Calculations on In2Ni6C in P4/mmm, tetragonal with r2SCAN yield a n(C 2p) per atom summed over filled states of 3.5 and a normalized first moment of the occupied C 2p projected density of states about EF of -5.95 eV.
Calculations on PaBa3NaO6 in R-3c, rhombohedral with r2SCAN yield a n(Ba 5p) per atom summed over filled states of 5.9, a mean energy of the filled barium 5p states measured from the valence band edge of -10.70 eV, a n(Pa 6d) per atom summed over filled states of 1.8, a mean energy of the filled protactinium 6d states measured from the valence band edge of -2.32 eV, a n(Pa 5f) per atom summed over filled states of 1.6 and a mean energy of the filled protactinium 5f states measured from the valence band edge of -1.15 eV.
Calculations on MnLi2GeCl6 in R3, rhombohedral with r2SCAN+U yield a n(Mn 3d) per atom summed over filled states of 5.2, a mean energy of the filled manganese 3d states measured from the valence band edge of -3.16 eV, a n(Ge 4s) per atom summed over filled states of 2.0, a mean energy of the filled germanium 4s states measured from the valence band edge of -5.73 eV, a n(Ge 4p) per atom summed over filled states of 1.5 and a n(Cl 3p) per atom summed over filled states of 5.6.
With r2SCAN, we obtain for BaMg2CoGa in P4/mmm a n(Ba 5p) per atom summed over filled states of 6.0, a normalized first moment of the occupied Ba 5p projected density of states about EF of -13.92 eV, a n(Co 3d) per atom summed over filled states of 8.1, a normalized first moment of the occupied Co 3d projected density of states about EF of -1.78 eV, a n(Ga 4s) per atom summed over filled states of 1.6 and a normalized first moment of the occupied Ga 4s projected density of states about EF of -5.92 eV.
With r2SCAN+U, we obtain for FeF3 in P6/mmm, hexagonal a n(Fe 3d) per atom summed over filled states of 5.5, a mean energy of the filled iron 3d states measured from the valence band edge of -5.00 eV, a n(F 2p) per atom summed over filled states of 5.7 and a mean energy of the filled fluorine 2p states measured from the valence band edge of -2.18 eV.
Calculations on PuMnAg2O6 in P-1, triclinic with r2SCAN+U yield a n(Pu 5f) per atom summed over filled states of 4.8, a mean energy of the filled plutonium 5f states measured from the valence band edge of -2.50 eV, a n(O 2p) per atom summed over filled states of 4.7 and a mean energy of the filled oxygen 2p states measured from the valence band edge of -3.30 eV.
With r2SCAN+rVV10, we obtain for VHSeS in R3m, rhombohedral a n(V 3d) per atom summed over filled states of 3.9, a mean energy of the filled vanadium 3d states measured from the valence band edge of -2.86 eV, a n(H 1s) per atom summed over filled states of 1.0, a mean energy of the filled hydrogen 1s states measured from the valence band edge of -6.24 eV, a n(Se 4p) per atom summed over filled states of 4.2 and a mean energy of the filled selenium 4p states measured from the valence band edge of -2.99 eV.
Calculations on La7GaCl12 in R-3 with r2SCAN+rVV10 yield a n(La 5d) per atom summed over filled states of 1.7, a mean energy of the filled lanthanum 5d states measured from the valence band edge of -3.38 eV, a n(La 4f) per atom summed over filled states of 0.2, a mean energy of the filled lanthanum 4f states measured from the valence band edge of -3.19 eV, a n(Ga 4s) per atom summed over filled states of 1.1 and a mean energy of the filled gallium 4s states measured from the valence band edge of -5.72 eV.
Calculations on Sn4AuIr3La2 in P-4m2, tetragonal with r2SCAN yield a n(Au 5d) per atom summed over filled states of 9.6, a normalized first moment of the occupied Au 5d projected density of states about EF of -5.23 eV, a n(Sn 5s) per atom summed over filled states of 1.4, a normalized first moment of the occupied Sn 5s projected density of states about EF of -7.97 eV, a n(Sn 5p) per atom summed over filled states of 2.7 and a normalized first moment of the occupied Sn 5p projected density of states about EF of -3.36 eV.
Calculations on Rh2Mg2Si in P4/mbm, tetragonal with r2SCAN yield a n(Rh 4d) per atom summed over filled states of 8.7, a normalized first moment of the occupied Rh 4d projected density of states about EF of -3.13 eV, a n(Si 3p) per atom summed over filled states of 3.0 and a normalized first moment of the occupied Si 3p projected density of states about EF of -4.33 eV.
With r2SCAN, we obtain for SnRh6W in P4/mmm, tetragonal a n(W 5d) per atom summed over filled states of 4.7, a normalized first moment of the occupied W 5d projected density of states about EF of -3.58 eV, a n(Rh 4d) per atom summed over filled states of 8.2, a normalized first moment of the occupied Rh 4d projected density of states about EF of -2.93 eV, a n(Sn 5s) per atom summed over filled states of 1.4 and a normalized first moment of the occupied Sn 5s projected density of states about EF of -8.16 eV.
Calculations on Pu2O5 in C2/c, monoclinic with r2SCAN+U yield a n(Pu 6d) per atom summed over filled states of 1.4, a mean energy of the filled plutonium 6d states measured from the valence band edge of -3.92 eV, a n(Pu 5f) per atom summed over filled states of 4.9, a mean energy of the filled plutonium 5f states measured from the valence band edge of -1.61 eV, a n(O 2p) per atom summed over filled states of 4.4 and a mean energy of the filled oxygen 2p states measured from the valence band edge of -3.24 eV.
With r2SCAN, we obtain for AgCa2SbS4 in Fmm2, orthorhombic a n(Ag 4d) per atom summed over filled states of 9.9, a mean energy of the filled silver 4d states measured from the valence band edge of -3.48 eV, a n(Sb 5s) per atom summed over filled states of 1.8, a mean energy of the filled antimony 5s states measured from the valence band edge of -8.89 eV, a n(Sb 5p) per atom summed over filled states of 2.5 and a n(S 3p) per atom summed over filled states of 5.1.
With r2SCAN, we obtain for V3AlB4 in Pmmm a n(V 3d) per atom summed over filled states of 4.0, a normalized first moment of the occupied V 3d projected density of states about EF of -2.56 eV, a n(Al 3p) per atom summed over filled states of 2.2, a normalized first moment of the occupied Al 3p projected density of states about EF of -4.02 eV, a n(B 2p) per atom summed over filled states of 2.6 and a normalized first moment of the occupied B 2p projected density of states about EF of -5.42 eV.
Calculations on UPr2Rb2Se6 in C2/m, monoclinic with r2SCAN+rVV10 yield a n(Rb 4p) per atom summed over filled states of 6.0, a mean energy of the filled rubidium 4p states measured from the valence band edge of -11.04 eV, a n(Pr 5d) per atom summed over filled states of 1.8, a n(U 6d) per atom summed over filled states of 2.3, a n(U 5f) per atom summed over filled states of 2.9 and a mean energy of the filled uranium 5f states measured from the valence band edge of -0.59 eV.
Calculations on EuCsS2 in R-3m, rhombohedral with r2SCAN+rVV10 yield a n(Cs 5p) per atom summed over filled states of 5.9, a normalized first moment of the occupied Cs 5p projected density of states about EF of -8.18 eV, a n(Eu 5d) per atom summed over filled states of 1.8, a n(Eu 4f) per atom summed over filled states of 6.4, a normalized first moment of the occupied Eu 4f projected density of states about EF of -0.99 eV and a n(S 3p) per atom summed over filled states of 4.8.
With r2SCAN+U, we obtain for AgNiRuF6 in P-31c a n(F 2p) per atom summed over filled states of 5.6 and a mean energy of the filled fluorine 2p states measured from the valence band edge of -5.62 eV.
With r2SCAN+rVV10, we obtain for C12H36AlCl3O6S6 in R-3, rhombohedral a n(O 2p) per atom summed over filled states of 4.9, a mean energy of the filled oxygen 2p states measured from the valence band edge of -3.82 eV, a n(S 3p) per atom summed over filled states of 2.7, a mean energy of the filled sulfur 3p states measured from the valence band edge of -4.66 eV, a n(Cl 3p) per atom summed over filled states of 5.8 and a mean energy of the filled chlorine 3p states measured from the valence band edge of -0.27 eV.
Calculations on Sn3Pd5Sr2 in Ibam, orthorhombic with r2SCAN yield a n(Pd 4d) per atom summed over filled states of 9.5, a normalized first moment of the occupied Pd 4d projected density of states about EF of -2.92 eV, a n(Sn 5s) per atom summed over filled states of 1.5, a normalized first moment of the occupied Sn 5s projected density of states about EF of -7.65 eV, a n(Sn 5p) per atom summed over filled states of 2.9 and a normalized first moment of the occupied Sn 5p projected density of states about EF of -2.90 eV.
With r2SCAN, we obtain for GaPt2Mg3 in Ibam, orthorhombic a n(Pt 5d) per atom summed over filled states of 9.4, a normalized first moment of the occupied Pt 5d projected density of states about EF of -3.51 eV, a n(Ga 4s) per atom summed over filled states of 1.3, a normalized first moment of the occupied Ga 4s projected density of states about EF of -7.02 eV, a n(Ga 4p) per atom summed over filled states of 2.6 and a normalized first moment of the occupied Ga 4p projected density of states about EF of -4.20 eV.
Calculations on Co2FeTi3 in P4/mmm, tetragonal with r2SCAN yield a n(Ti 3d) per atom summed over filled states of 2.9, a normalized first moment of the occupied Ti 3d projected density of states about EF of -2.30 eV, a n(Fe 3d) per atom summed over filled states of 6.9, a normalized first moment of the occupied Fe 3d projected density of states about EF of -2.00 eV, a n(Co 3d) per atom summed over filled states of 7.8 and a normalized first moment of the occupied Co 3d projected density of states about EF of -2.59 eV.
Calculations on GaIrNiLa2 in P4/nmm, tetragonal with r2SCAN yield a n(La 5d) per atom summed over filled states of 2.1, a normalized first moment of the occupied La 5d projected density of states about EF of -2.37 eV, a n(La 4f) per atom summed over filled states of 0.2, a normalized first moment of the occupied La 4f projected density of states about EF of -1.90 eV, a n(Ni 3d) per atom summed over filled states of 8.8 and a normalized first moment of the occupied Ni 3d projected density of states about EF of -1.89 eV.
Calculations on CoZrHf2 in Pnma, orthorhombic with r2SCAN yield a n(Hf 5d) per atom summed over filled states of 3.0, a normalized first moment of the occupied Hf 5d projected density of states about EF of -1.85 eV, a n(Zr 4d) per atom summed over filled states of 3.1, a normalized first moment of the occupied Zr 4d projected density of states about EF of -1.75 eV, a n(Co 3d) per atom summed over filled states of 7.9 and a normalized first moment of the occupied Co 3d projected density of states about EF of -2.14 eV.
With r2SCAN, we obtain for PtRh2RuLa6 in R3, rhombohedral a n(Rh 4d) per atom summed over filled states of 8.4, a normalized first moment of the occupied Rh 4d projected density of states about EF of -2.55 eV, a n(Pt 5d) per atom summed over filled states of 8.9 and a normalized first moment of the occupied Pt 5d projected density of states about EF of -3.75 eV.